First-principles data

## short-circuited capacitor of tetragonal P4mm PbTiO₃(001) with TiN(001) electrodes, 16 cation planes thick, ending in TiO2 below and PbO above, rock-salt TiN strained to fit the film, abrupt single-domain model, polarized away from the top interface
r²SCAN+rVV10 results
remark: not checked against measurements
mean cation–anion relative polar displacement along the plane normal in the bulk: 0.41 angstrom

## a shorted capacitor of wurtzite Al0.67Sc0.33N (0001) between Ta-ended TaN(111) electrodes, 8 cation planes thick, ordered alloy with zigzag chains of the rarer cation, rock-salt TaN strained to fit the film, abrupt single-domain model
r²SCAN+rVV10 results
remark: not checked against measurements
mean cation–anion relative polar displacement along the plane normal in the bulk: 0.50 angstrom

## wurtzite Al₀.₇₅Sc₀.₂₅N(0001) capacitor with Co(0001) electrodes under short-circuit boundary conditions, 8 cation planes thick, ordered alloy with zigzag chains of the rarer cation, hcp Co strained to fit the film, abrupt single-domain model
r²SCAN+rVV10 results
remark: not checked against measurements
mean cation–anion relative polar displacement along the plane normal in the bulk: 0.55 angstrom

## short-circuited Pd(111)/Pca2_1-Hf₀.₅Zr₀.₅O₂(001)/Pd(111) heterostructure, 8 cation planes thick, ordered alloy, fcc Pd strained to fit the film, abrupt single-domain model, polarization counted from cubic fluorite
r²SCAN+rVV10 results
remark: not checked against measurements
mean cation–anion relative polar displacement along the plane normal in the bulk: 0.29 angstrom